DFT results

bare Mo(110), reaction MoCp2H2 → MoH(C5H5)2* + H* (MoCp2H2 = bis(cyclopentadienyl)dihydridomolybdenum) at a full inhibitor layer of bis(dimethylamino)dimethylsilane (bound by SiMe2(NMe2)2 → SiC6H17N2* + ½ H2; 2.0 per nm²), 1.54 nm² cell by optB88-vdW//r2SCAN+rVV10 (remark: not checked against measurements; other bonds change too; the inhibitors move aside, over an unknown barrier) -> ΔEr for forming the adsorbed products from the non-interacting reactants -1.31 eV
elementary step CH2CH2OH* + * → CH2CHOH* + H* on Rh(111) by r2SCAN+rVV10//rev-vdW-DF2 (remark: not checked against measurements; the slab's lower magnetic state isn't used) -> energy change of the surface reaction, each species adsorbed on its own -0.35 eV